Relaxed structures from a DFT study of an O vacancy near the interface of SiO2 on the polar faces of Al0.25Ga0.75N

They can include metastable forms and reference structures, such as a clean host or a free molecule. Learned potentials proposed many of the starting structures, and made any amorphous part.

A reaction's end (Al20Ga59H8N75O73Si33), relaxed in r2SCAN:
268
Lattice="11.4786 0 0 -0.4415 11.4701 0 0.8757 -0.6175 24.9292" pbc="T T T"
N 2.264 8.847 0.399
N 8.479 7.201 0.479
N 4.607 11.07 0.584
N 9.399 4.174 0.689
N 6.234 4.908 0.737
N 3.307 5.761 0.683
N 0.15 6.464 0.708
N 7.784 10.34 0.84
N 1.87 0.429 0.873
N 10.367 1.15 0.938
N 7.218 1.913 0.868
N 1.035 3.418 0.853
N 5.434 7.939 0.925
N 10.749 9.591 0.854
N 4.134 2.711 0.964
Ga 10.272 7.738 1.239
Ga 4.141 9.26 1.174
Ga 3.742 0.853 1.328
Ga 11.147 4.718 1.349
Ga 8.024 5.435 1.256
Ga 1.902 7.064 1.274
Ga 7.163 8.53 1.325
Al 1.048 10.08 1.31
Ga 6.784 0.087 1.357
Ga 9.004 2.409 1.418
Ga 2.791 3.992 1.426
Al 5.049 6.236 1.392
Al 0.585 1.674 1.475
Ga 5.914 3.189 1.508
Al 9.472 10.872 1.454
N 8.03 5.467 3.245
N 10.277 7.736 3.216
N 4.079 9.265 3.245
N 1.094 9.999 3.213
N 6.771 0.101 3.307
N 3.722 0.875 3.293
N 0.624 1.662 3.333
N 11.167 4.707 3.291
N 4.996 6.192 3.31
N 1.975 7.029 3.251
N 7.193 8.514 3.3
N 9.443 10.817 3.323
N 8.972 2.422 3.358
N 5.913 3.217 3.418
N 2.802 4.018 3.353
Al 5.42 8.003 3.801
Ga 1.949 0.345 3.89
Ga 10.322 1.141 3.944
Ga 4.122 2.673 3.949
Ga 9.385 4.229 3.932
Al 6.316 4.987 3.939
Al 3.265 5.761 3.923
Ga 0.164 6.5 3.881
Ga 8.514 7.242 3.908
Al 2.385 8.781 3.895
Ga 10.774 9.517 3.874
Ga 7.661 10.288 3.937
Ga 4.566 11.028 3.926
Ga 7.206 1.881 3.976
Ga 1.029 3.454 3.954
N 1.938 0.353 5.834
N 6.331 4.981 5.834
N 3.225 5.768 5.825
N 5.413 8.038 5.761
N 2.397 8.748 5.824
N 10.773 9.525 5.823
N 10.319 1.127 5.877
N 7.191 1.851 5.913
N 4.113 2.665 5.89
N 0.996 3.458 5.885
N 9.443 4.227 5.88
N 0.186 6.464 5.856
N 8.528 7.253 5.864
N 7.623 10.328 5.895
N 4.599 11.026 5.898
Al 1.925 6.995 6.435
Al 4.146 9.263 6.444
Al 6.764 0.101 6.497
Ga 3.701 0.854 6.486
Ga 0.617 1.636 6.481
Ga 8.98 2.411 6.466
Ga 5.898 3.199 6.499
Ga 2.782 3.973 6.467
Al 11.183 4.71 6.461
Ga 8.082 5.475 6.53
Ga 5.013 6.267 6.495
Ga 10.303 7.755 6.47
Ga 7.168 8.515 6.49
Ga 1.056 10.043 6.465
Ga 9.43 10.794 6.461
N 11.186 4.677 8.348
N 1.93 6.969 8.339
N 6.763 0.117 8.394
N 3.674 0.896 8.444
N 0.652 1.588 8.426
N 8.979 2.394 8.387
N 2.814 3.927 8.404
N 10.281 7.779 8.419
N 4.182 9.238 8.368
N 1.069 10.105 8.433
N 9.442 10.777 8.399
N 5.867 3.234 8.456
N 8.039 5.451 8.484
N 5.063 6.254 8.503
N 7.136 8.488 8.468
Ga 2.386 8.77 8.921
Ga 10.312 1.112 8.983
Ga 7.21 1.916 9.036
Al 4.12 2.683 8.954
Ga 1.035 3.401 9.046
Ga 9.419 4.173 9.03
Ga 3.28 5.693 9.039
Ga 0.119 6.472 8.956
Ga 7.659 10.287 9.008
Ga 4.563 11.048 9.033
Al 1.96 0.379 9.055
Al 6.322 4.959 9.141
Ga 8.516 7.249 9.113
Ga 10.78 9.544 9.081
Al 5.425 8.015 9.155
N 4.09 2.731 10.793
N 10.305 1.125 10.89
N 9.438 4.106 10.943
N 0.158 6.493 10.883
N 2.365 8.695 10.862
N 7.695 10.292 10.931
N 1.995 0.395 11.01
N 7.26 1.917 10.989
N 0.998 3.313 10.993
N 3.208 5.727 11.031
N 4.536 11.024 11.025
N 6.32 4.935 11.107
N 8.542 7.245 11.059
N 10.828 9.581 11.084
Al 1.881 6.96 11.191
N 5.347 8.08 11.156
Ga 6.795 0.114 11.535
Ga 3.811 1.002 11.517
Ga 11.203 4.675 11.529
Ga 9.435 10.835 11.538
Al 0.554 1.545 11.573
Al 9.024 2.372 11.57
Ga 5.826 3.084 11.587
Ga 1.177 10.055 11.565
Ga 2.753 3.896 11.664
Ga 8.166 5.409 11.673
Ga 7.222 8.541 11.695
Al 3.949 9.337 11.671
Ga 4.98 6.217 11.812
Ga 10.335 7.745 11.756
O 5.084 1.951 13.037
O 2.712 9.726 13.128
O 11.717 0.955 13.19
H 2.803 3.785 13.183
O 6.94 -0.078 13.308
O 9.309 2.128 13.265
O 11.391 5.122 13.275
H 10.546 7.861 13.27
O 8.691 5.236 13.393
O 7.531 8.904 13.468
O 4.998 6.025 13.643
O 9.09 11.03 13.749
Si 10.297 1.074 13.967
Si 7.507 10.399 14.051
Si 10.084 5.217 14.198
Si 5.216 2.235 14.648
O 3.277 7.669 14.658
Si 3.018 9.254 14.699
O 6.396 3.374 14.781
Si 4.147 6.331 14.978
O 4.407 10.008 14.963
O 3.736 2.679 15.132
O 10.161 3.989 15.245
O 10.095 6.535 15.182
O 3.005 5.2 15.25
O 10.627 1.44 15.507
O 5.61 0.988 15.59
O 6.938 10.462 15.579
O 1.161 3.212 15.694
Si 2.7 3.712 15.813
O 1.876 9.525 15.817
O 7.758 5.551 15.915
Si 5.392 10.89 15.891
Si 11.074 2.932 16.022
Si 7.137 4.03 16.077
Si 8.95 6.638 16.299
O 5.044 6.542 16.36
O 8.624 8.232 16.538
O 10.907 9.635 16.662
O 8.15 2.967 16.758
O 5.938 4.223 17.158
Si 0.96 9.37 17.161
O 3.017 3.732 17.379
Si 9.46 9.361 17.367
O 4.925 10.533 17.392
O 10.639 3.031 17.594
Si 5.602 5.718 17.676
O 8.595 10.709 17.66
O 9.481 6.151 17.755
O 1.063 7.912 17.914
Si 9.084 2.929 18.094
O 1.447 10.508 18.233
O 6.929 6.228 18.516
Si 3.129 4.564 18.733
O 4.414 5.567 18.764
O 8.896 1.554 18.903
O 1.825 5.503 18.913
Si 8.453 5.747 18.939
O 9.867 8.868 18.861
Si 4.941 10.976 18.947
Si 8.474 0.007 18.997
O 4.481 0.849 19.133
O 8.597 4.133 19.084
O 6.901 -0.082 19.232
Si 1.385 7.021 19.257
Si 1.69 -0.428 19.765
O 3.349 3.395 19.812
O 4.462 9.693 19.846
O 2.103 1.118 20.001
O 2.637 7.735 19.989
Si 3.573 1.819 20.082
Si 9.962 9.803 20.194
O 11.186 10.844 20.163
O 8.928 6.462 20.307
O 11.6 6.831 20.277
O 8.66 10.738 20.299
Si 3.267 9.026 20.727
O 2.126 10.17 20.804
H 5.599 5.938 20.901
Si 10.218 7.091 21.075
O 5.665 6.814 21.29
O 10.095 8.685 21.329
O 4.34 1.907 21.497
O 5.772 -0.241 22.137
O 3.569 8.545 22.276
Si 5.231 1.185 22.61
O 10.124 6.46 22.597
Si 6.107 7.089 22.803
O 5.44 4.475 23.119
O 2.816 5.045 23.221
O 6.048 8.585 23.194
O 11.536 4.261 23.303
O 7.432 6.253 23.263
O 1.357 7.436 23.281
O 10.197 1.934 23.38
O 6.368 2.062 23.363
O 8.804 4.12 23.375
O 1.534 0.953 23.527
O 8.704 8.36 23.52
O 8.163 -0.579 23.556
Si 2.563 8.443 23.567
O 1.977 9.955 23.614
Ga 5.987 10.339 23.56
O 10.316 10.376 23.598
Ga 7.037 3.79 23.74
Ga 1.132 5.661 23.683
H 4.773 6.68 23.666
Si 8.948 6.787 23.683
O 4.109 0.722 23.751
Si 10.227 3.476 23.804
Ga 11.27 0.608 23.892
Si 4.24 5.177 23.865
Si 8.851 9.871 24.003
Si 2.701 0.009 24.053
H 8.066 1.271 24.772
H 1.906 2.752 24.758
H 11.56 9.061 24.762
H 5.116 2.121 24.88

A reaction's end (Al20Ga59H8N75O73Si33), relaxed in r2SCAN:
268
Lattice="11.4786 0 0 -0.4415 11.4701 0 0.8757 -0.6175 24.9292" pbc="T T T"
N 2.28 8.846 0.409
N 8.515 7.207 0.493
N 4.618 11.064 0.597
N 9.43 4.177 0.689
N 0.174 6.473 0.728
N 5.436 7.929 0.737
N 1.056 3.421 0.847
N 6.261 4.914 0.757
N 3.315 5.779 0.755
N 10.769 9.602 0.849
N 7.797 10.338 0.831
N 1.897 0.443 0.863
N 10.386 1.15 0.924
N 7.239 1.913 0.852
N 4.16 2.723 0.961
Ga 10.305 7.745 1.241
Ga 4.103 9.295 1.207
Ga 6.797 0.094 1.337
Ga 3.762 0.872 1.321
Ga 11.174 4.724 1.345
Ga 8.053 5.43 1.253
Ga 1.925 7.055 1.288
Ga 7.22 8.53 1.309
Al 1.066 10.093 1.295
Ga 9.025 2.411 1.399
Ga 2.814 4.014 1.409
Al 5.044 6.191 1.424
Al 9.49 10.877 1.437
Al 0.605 1.681 1.46
Ga 5.936 3.19 1.501
N 8.052 5.469 3.247
N 10.287 7.746 3.221
N 4.112 9.242 3.226
N 1.116 10.007 3.205
N 6.786 0.105 3.293
N 3.739 0.876 3.29
N 0.638 1.666 3.322
N 8.986 2.424 3.345
N 11.185 4.711 3.291
N 5.025 6.23 3.314
N 1.982 7.038 3.275
N 7.175 8.506 3.266
N 9.455 10.817 3.311
N 5.928 3.223 3.415
N 2.822 4.021 3.354
Ga 1.963 0.353 3.882
Ga 10.336 1.145 3.932
Ga 4.136 2.678 3.943
Ga 1.048 3.458 3.947
Ga 9.406 4.228 3.926
Al 6.34 4.99 3.934
Al 3.273 5.768 3.917
Ga 0.174 6.504 3.882
Ga 8.527 7.244 3.898
Al 5.437 8.008 3.871
Al 2.394 8.782 3.894
Ga 10.792 9.525 3.868
Ga 7.672 10.293 3.918
Ga 4.585 11.036 3.915
Ga 7.223 1.887 3.966
N 1.949 0.359 5.827
N 6.341 4.988 5.828
N 3.242 5.774 5.821
N 5.426 8.046 5.786
N 2.414 8.759 5.821
N 10.787 9.532 5.817
N 10.331 1.13 5.867
N 7.204 1.853 5.904
N 4.127 2.668 5.886
N 1.007 3.462 5.88
N 9.455 4.23 5.876
N 0.196 6.469 5.858
N 8.536 7.263 5.854
N 7.635 10.328 5.878
N 4.611 11.025 5.885
Al 1.937 7.001 6.428
Al 6.776 0.103 6.486
Ga 3.712 0.859 6.479
Ga 0.628 1.641 6.476
Ga 8.992 2.414 6.459
Ga 5.91 3.201 6.491
Ga 2.793 3.975 6.46
Al 11.195 4.714 6.457
Ga 8.095 5.48 6.522
Ga 5.023 6.264 6.503
Ga 10.315 7.761 6.465
Ga 7.188 8.523 6.5
Al 4.153 9.273 6.456
Ga 1.067 10.052 6.462
Ga 9.442 10.799 6.452
N 11.194 4.682 8.344
N 1.938 6.976 8.331
N 6.771 0.12 8.384
N 3.683 0.9 8.436
N 0.661 1.591 8.421
N 8.988 2.397 8.38
N 5.876 3.238 8.447
N 2.821 3.931 8.396
N 10.29 7.785 8.414
N 4.189 9.245 8.371
N 1.078 10.111 8.43
N 9.45 10.781 8.391
N 8.048 5.457 8.476
N 5.071 6.259 8.502
N 7.145 8.494 8.468
Al 4.127 2.688 8.944
Ga 2.391 8.774 8.922
Ga 10.321 1.116 8.979
Ga 7.218 1.92 9.027
Ga 1.042 3.404 9.042
Ga 9.428 4.177 9.023
Ga 3.284 5.698 9.032
Ga 0.129 6.476 8.95
Ga 7.669 10.295 9.006
Ga 4.57 11.057 9.031
Al 1.969 0.385 9.056
Al 6.33 4.962 9.134
Ga 8.527 7.253 9.109
Ga 10.79 9.551 9.081
Al 5.433 8.02 9.153
N 4.093 2.737 10.781
N 10.31 1.128 10.885
N 9.442 4.11 10.934
N 0.163 6.497 10.878
N 2.37 8.699 10.86
N 7.702 10.298 10.926
N 2.002 0.402 11.01
N 7.262 1.921 10.982
N 1 3.318 10.989
N 3.21 5.731 11.019
N 4.54 11.031 11.019
N 6.323 4.938 11.097
N 8.547 7.25 11.053
N 10.837 9.586 11.084
Al 1.886 6.965 11.19
N 5.351 8.085 11.15
Ga 6.8 0.118 11.527
Ga 3.817 1.012 11.527
Ga 11.206 4.68 11.527
Ga 9.441 10.839 11.537
Al 0.558 1.549 11.572
Al 9.027 2.377 11.562
Ga 5.826 3.087 11.574
Ga 1.188 10.063 11.579
Ga 2.757 3.901 11.653
Ga 8.167 5.413 11.661
Ga 7.227 8.544 11.688
Al 3.954 9.345 11.66
Ga 4.98 6.219 11.797
Ga 10.341 7.749 11.752
O 5.055 1.932 13.02
O 2.682 9.759 13.116
O 11.713 0.962 13.191
H 2.805 3.795 13.172
O 6.939 -0.072 13.3
O 9.303 2.129 13.256
O 11.376 5.126 13.274
H 10.544 7.858 13.267
O 8.677 5.236 13.382
O 7.528 8.907 13.461
O 4.971 6.011 13.624
O 9.086 11.031 13.742
Si 10.29 1.077 13.963
Si 7.502 10.402 14.044
Si 10.066 5.22 14.194
Si 5.181 2.219 14.634
O 3.224 7.658 14.586
Si 2.992 9.249 14.677
O 6.363 3.358 14.756
Si 4.106 6.332 14.944
O 4.403 9.967 14.932
O 3.701 2.672 15.112
O 10.129 3.988 15.235
O 2.978 5.195 15.246
O 10.07 6.535 15.178
O 10.602 1.441 15.506
O 5.563 0.964 15.569
O 6.923 10.463 15.568
O 1.124 3.215 15.686
Si 2.666 3.704 15.8
O 1.872 9.519 15.814
O 7.719 5.562 15.879
Si 5.369 10.867 15.868
Si 11.037 2.936 16.023
Si 7.096 4.041 16.044
O 5.005 6.578 16.316
Si 8.915 6.642 16.286
O 8.607 8.24 16.527
O 10.895 9.637 16.64
O 8.103 2.983 16.738
O 5.882 4.245 17.107
Si 0.943 9.362 17.152
O 2.975 3.704 17.367
Si 9.449 9.368 17.352
O 4.9 10.497 17.364
O 10.586 3.04 17.59
Si 5.556 5.742 17.625
O 8.587 10.718 17.641
O 9.424 6.142 17.742
O 1.032 7.892 17.885
Si 9.026 2.943 18.083
O 1.425 10.496 18.231
O 6.874 6.26 18.466
Si 3.092 4.547 18.713
O 4.345 5.597 18.691
O 9.865 8.887 18.848
O 8.829 1.564 18.88
O 1.777 5.47 18.912
Si 8.384 5.76 18.928
Si 4.917 10.943 18.919
Si 8.448 0.006 18.977
O 4.47 0.827 19.084
O 8.523 4.143 19.069
O 6.879 -0.132 19.211
Si 1.346 7.001 19.231
Si 1.679 -0.43 19.765
O 3.376 3.386 19.793
O 4.426 9.665 19.82
O 2.619 7.711 19.933
O 2.131 1.104 20.018
Si 3.607 1.805 20.068
Si 9.948 9.82 20.185
O 11.173 10.865 20.164
O 8.885 6.486 20.276
O 11.563 6.843 20.256
O 8.65 10.758 20.282
H 5.069 6.245 20.48
Si 3.229 8.995 20.703
O 2.089 10.135 20.795
Si 10.174 7.1 21.05
O 5.542 6.005 21.285
O 10.061 8.695 21.318
O 4.438 1.889 21.446
H 5.331 5.072 21.416
O 5.728 -0.305 22.151
O 3.53 8.458 22.221
Si 5.298 1.173 22.599
O 10.087 6.447 22.561
O 5.906 8.491 23.243
O 6.515 1.979 23.307
O 5.308 4.185 23.298
O 11.586 4.306 23.328
O 2.931 5.342 23.263
O 1.271 7.521 23.345
O 10.262 1.957 23.362
O 8.834 4.121 23.392
O 7.418 6.204 23.45
O 1.559 0.941 23.511
O 8.678 8.329 23.539
Si 2.575 8.43 23.547
Ga 5.973 10.257 23.541
O 7.699 10.839 23.54
O 2.091 9.977 23.599
O 10.312 10.374 23.584
O 4.139 0.797 23.746
Ga 7.044 3.775 23.721
Ga 1.194 5.712 23.696
Si 8.95 6.75 23.684
Si 10.272 3.496 23.799
Ga 11.295 0.601 23.876
Si 4.399 5.369 23.886
Si 6.044 7.053 23.872
Si 2.755 0.035 24.039
Si 8.853 9.851 23.983
H 8.06 1.283 24.755
H 1.931 2.763 24.752
H 11.589 9.041 24.755
H 5.109 2.154 24.876

A reaction's end (Al20Ga59H8N75O73Si33), relaxed in r2SCAN:
268
Lattice="11.4786 0 0 -0.4415 11.4701 0 0.8757 -0.6175 24.9292" pbc="T T T"
N 8.52 7.156 0.476
N 5.451 7.959 0.607
N 2.298 8.777 0.643
N 9.435 4.131 0.672
N 6.269 4.873 0.731
N 3.32 5.701 0.727
N 0.186 6.421 0.713
N 4.645 11.026 0.677
N 1.898 0.356 0.841
N 1.063 3.362 0.837
N 10.778 9.546 0.827
N 7.808 10.305 0.847
N 10.392 1.099 0.903
N 7.247 1.88 0.85
N 4.157 2.662 0.951
Ga 8.062 5.378 1.244
Ga 10.327 7.692 1.229
Ga 3.745 0.817 1.333
Ga 11.184 4.674 1.328
Ga 1.928 7.012 1.323
Ga 7.248 8.499 1.3
Ga 4.069 9.264 1.28
Al 1.074 10.014 1.331
Ga 6.815 0.066 1.364
Al 0.62 1.616 1.429
Ga 9.039 2.367 1.386
Ga 2.813 3.949 1.424
Al 5.047 6.161 1.356
Al 9.509 10.828 1.426
Ga 5.931 3.148 1.491
N 8.06 5.43 3.232
N 10.297 7.704 3.21
N 7.179 8.463 3.247
N 1.111 9.972 3.243
N 6.8 0.074 3.312
N 3.74 0.833 3.299
N 0.647 1.623 3.3
N 8.997 2.384 3.333
N 11.193 4.668 3.277
N 5.034 6.209 3.26
N 1.989 6.977 3.304
N 4.138 9.198 3.268
N 9.466 10.774 3.301
N 5.932 3.188 3.403
N 2.834 3.976 3.357
Ga 1.961 0.313 3.892
Ga 10.347 1.105 3.919
Ga 4.144 2.634 3.945
Ga 1.052 3.413 3.937
Ga 9.416 4.188 3.914
Al 6.343 4.96 3.909
Al 3.288 5.726 3.913
Ga 0.18 6.456 3.884
Ga 8.539 7.203 3.886
Al 5.452 7.968 3.882
Al 2.399 8.737 3.898
Ga 10.797 9.483 3.876
Ga 7.684 10.256 3.914
Ga 4.597 11.002 3.925
Ga 7.235 1.859 3.965
N 1.955 0.328 5.834
N 6.347 4.958 5.806
N 3.26 5.737 5.815
N 8.544 7.229 5.841
N 5.44 8.006 5.788
N 2.423 8.722 5.824
N 10.79 9.495 5.821
N 10.339 1.097 5.856
N 7.213 1.825 5.9
N 4.136 2.633 5.884
N 1.014 3.427 5.871
N 9.462 4.197 5.864
N 0.201 6.432 5.857
N 7.644 10.291 5.872
N 4.619 10.993 5.891
Al 1.947 6.963 6.419
Ga 9.451 10.766 6.449
Al 6.786 0.072 6.48
Ga 3.719 0.825 6.479
Ga 0.633 1.609 6.474
Ga 9.003 2.382 6.452
Ga 5.919 3.173 6.483
Ga 2.8 3.941 6.452
Al 11.201 4.678 6.451
Ga 8.101 5.446 6.51
Ga 5.034 6.228 6.506
Ga 10.322 7.725 6.462
Ga 7.2 8.489 6.498
Al 4.162 9.238 6.451
Ga 1.074 10.016 6.457
N 11.2 4.651 8.337
N 1.947 6.943 8.322
N 6.78 0.093 8.377
N 3.689 0.872 8.434
N 0.666 1.565 8.418
N 8.997 2.371 8.372
N 5.883 3.215 8.438
N 2.825 3.904 8.387
N 10.296 7.756 8.408
N 4.199 9.216 8.365
N 1.085 10.081 8.422
N 9.459 10.755 8.385
N 8.053 5.428 8.465
N 5.08 6.23 8.498
N 7.154 8.465 8.462
Al 4.133 2.663 8.933
Ga 0.136 6.447 8.94
Ga 2.398 8.744 8.909
Al 1.973 0.355 9.048
Ga 10.328 1.089 8.975
Ga 7.227 1.896 9.015
Ga 1.048 3.378 9.038
Ga 9.434 4.151 9.018
Ga 3.292 5.669 9.028
Ga 7.679 10.268 8.996
Ga 4.578 11.028 9.02
Al 6.338 4.937 9.132
Ga 8.535 7.224 9.101
Al 5.441 7.993 9.147
Ga 10.798 9.523 9.075
N 4.098 2.718 10.768
N 2.378 8.672 10.842
N 10.316 1.107 10.88
N 9.448 4.091 10.931
N 0.169 6.474 10.866
N 7.711 10.276 10.913
N 2.004 0.377 10.998
N 7.27 1.903 10.966
N 1.007 3.298 10.985
N 3.219 5.709 11.014
N 8.555 7.227 11.041
N 4.545 11.01 11.011
N 6.328 4.922 11.096
N 5.359 8.065 11.141
N 10.845 9.564 11.075
Al 1.892 6.941 11.176
Ga 6.808 0.1 11.505
Ga 3.816 0.991 11.495
Ga 11.212 4.661 11.525
Ga 9.451 10.817 11.531
Al 0.566 1.528 11.563
Al 9.033 2.356 11.554
Ga 5.834 3.071 11.563
Ga 2.764 3.881 11.649
Al 3.957 9.321 11.642
Ga 1.196 10.035 11.577
Ga 8.174 5.394 11.659
Ga 10.348 7.726 11.742
Ga 7.236 8.523 11.673
Ga 4.985 6.204 11.801
O 5.083 1.967 13.01
O 2.649 9.732 13.086
O 11.726 0.955 13.185
O 9.311 2.118 13.248
H 2.817 3.783 13.168
O 6.956 -0.088 13.274
O 11.387 5.135 13.265
H 10.552 7.842 13.256
O 8.689 5.247 13.379
O 7.555 8.891 13.44
O 4.965 6.046 13.633
O 9.103 11.022 13.728
Si 10.303 1.071 13.957
Si 7.521 10.387 14.016
Si 10.079 5.232 14.19
Si 5.204 2.276 14.615
O 3.244 7.695 14.64
O 6.367 3.429 14.748
Si 2.977 9.28 14.661
O 4.374 10.053 14.853
Si 4.116 6.355 14.969
O 3.723 2.698 15.112
O 10.147 3.993 15.221
O 10.081 6.545 15.179
O 2.984 5.215 15.254
O 5.638 1.022 15.519
O 10.618 1.446 15.496
O 6.921 10.448 15.529
O 1.145 3.222 15.677
Si 2.684 3.721 15.809
O 1.841 9.57 15.776
Si 5.378 10.916 15.784
O 7.727 5.588 15.885
Si 11.058 2.943 16.008
Si 7.102 4.073 16.053
O 5.012 6.579 16.344
Si 8.92 6.666 16.279
O 8.589 8.26 16.503
O 10.844 9.688 16.582
O 8.117 3.007 16.724
O 5.9 4.258 17.132
Si 0.886 9.387 17.094
Si 9.415 9.404 17.318
O 4.881 10.581 17.27
O 2.988 3.714 17.377
O 10.608 3.058 17.573
O 8.543 10.746 17.608
Si 5.543 5.745 17.668
O 9.426 6.186 17.744
O 0.937 7.889 17.771
Si 9.049 2.963 18.064
O 1.353 10.495 18.205
O 6.869 6.263 18.503
Si 3.071 4.572 18.723
O 4.335 5.595 18.723
Si 5.326 -0.41 18.806
O 9.843 8.928 18.814
Si 8.418 0.047 18.94
O 8.866 1.586 18.866
O 1.743 5.497 18.855
Si 8.388 5.771 18.92
O 4.427 0.932 18.993
O 6.839 -0.013 19.139
O 8.55 4.16 19.055
Si 1.294 7.031 19.128
O 4.386 9.764 19.65
Si 1.625 -0.413 19.735
O 3.295 3.417 19.824
O 2.566 7.795 19.752
O 2.084 1.119 19.969
Si 3.552 1.834 20.04
O 11.539 6.899 20.198
Si 9.897 9.847 20.161
O 8.583 10.767 20.245
O 11.124 10.889 20.165
O 8.869 6.482 20.288
Si 3.217 9.052 20.516
O 2.067 10.161 20.745
Si 10.165 7.13 21.019
O 9.995 8.717 21.294
O 4.386 1.826 21.422
O 3.75 8.498 21.937
O 5.748 -0.354 22.112
H 5.284 8.433 22.248
O 10.129 6.497 22.546
Si 5.267 1.11 22.557
O 6.165 8.463 22.771
O 5.405 4.207 23.24
O 6.475 1.913 23.293
O 10.283 1.928 23.344
O 11.515 4.347 23.297
O 1.86 7.298 23.277
O 8.828 4.086 23.369
O 2.792 4.62 23.356
O 7.437 6.175 23.366
O 1.566 0.8 23.477
O 4.689 6.605 23.533
Si 3.018 8.422 23.518
O 2.13 9.826 23.547
O 10.236 10.353 23.548
O 8.618 8.286 23.585
Ga 5.824 10.25 23.613
O 7.589 10.758 23.61
O 4.144 0.685 23.726
Ga 7.064 3.671 23.704
Ga 1.29 5.61 23.687
Si 8.985 6.71 23.671
Si 10.273 3.468 23.781
Si 6.202 7.153 23.785
Ga 11.298 0.553 23.854
Si 4.225 5.045 23.863
H 4.337 9.174 23.907
Si 2.761 -0.112 24.001
Si 8.802 9.826 24.002
H 1.978 2.75 24.741
H 11.659 9.003 24.732
H 8.062 1.223 24.755
H 5.099 2.069 24.864
